Computed values

| compound | system | method | remark | average bond length of 3-fold coordinated surface O [Å] | Bader partial charge averaged over surface oxygen atoms bridging 3 cations [e] | average bond length of 4-fold coordinated surface O [Å] | Bader partial charge averaged over surface oxygen atoms bridging 4 cations [e] | average M–OH bond length for surface OH coordinated to 1 cation [Å] | mean QTAIM charge of surface OH with 1 nearest-neighbour cation [e] |
|---|---|---|---|---|---|---|---|---|---|
| M-phase (P21/c) Hf0.5Zr0.5O2 (-111) film with 2 layers of metal ions and vacuum on both sides | Hf and Zr on alternating planes, each surface covered with 4 H2O per 44 Å² cell | r²SCAN+rVV10 | not checked against measurements | 2.12 | -1.32 | 2.18 | -1.35 | 2.16 | -0.69 |